We ran mBEEF on the (11-20) SrLaIn surface (space group P63/mmc) (11.2 Å thick layer) (remark: doubtful: it includes the strain energy of another functional's geometry) and found that its surface energy is 0.76 J/m².